Computed values

Calculations on triclinic AgAuCl6Cs2 [#2] with r²SCAN+rVV10 yield a theoretical band gap of 1.3 eV.